Q: What does r²SCAN give for Ta$_2$NiSe$_7$ (C2/m)?
A: The V/N is 22.8 Å^3/atom.

Q: What does r²SCAN give for GaIrNiMg (F$\bar{4}$3m)?
A: The bulk modulus B$_0$ is 168 GPa.

Task: estimate the r²SCAN result for Bi$_2$Y$_4$F (I4/mmm).
Answer: V/N 26.5 Å^3/atom

Task: estimate the GGA-PBE result for Bi2FeAlO6 (R3).
Answer: largest atomic magnetic moment 3.68 μ_B, magnetisation μ$_{0M}$ 0.00 T and energy of the lowest non-ferromagnetic order relative to the ferromagnetic state -29 meV per magnetic atom

Task: estimate the r²SCAN result for CsTaTe3 (Ima2).
Answer: density-of-states ratio g(E$_F$)/⟨g(E)⟩ (average taken on the emptier side) 0.32 and avg. density of states g(E) (emptier side) 0.64 per eV per atom

Task: estimate the r²SCAN+U result for Mn3V2SbO12 (Cc).
Answer: V/N 10.5 Å^3/atom

Q: What does r²SCAN give for In$_2$LiF$_7$ (Aem2)?
A: The V/N is 15.3 Å^3/atom.

Task: estimate the r²SCAN+rVV10 result for VSCl (Pmmn) (remark: the magnetic order is undecided).
Answer: magnetization M 0.67 Bohr magnetons per atom

Q: What does r²SCAN+rVV10 give for cesium azide (CsN$_3$) (C2/m)?
A: The magnetization M is 0.00 Bohr magnetons per atom.

Task: estimate the r²SCAN result for CuCl$_4$ (P2$_1$/c) (remark: the magnetic order is undecided).
Answer: largest atomic magnetic moment 0.56 μ_B, magnetisation μ$_{0M}$ 0.09 T and energy of the lowest non-ferromagnetic order relative to the ferromagnetic state 0.0 meV per magnetic atom

Task: estimate the r²SCAN+U result for BiMnO$_5$As (C2/c).
Answer: V/N 13.6 Å^3/atom

Task: estimate the r²SCAN+U+rVV10 result for Ti$_6$Cd$_{13}$LiCl$_{38}$ (R$\bar{3}$).
Answer: E$_{form}$ -1.49 eV/atom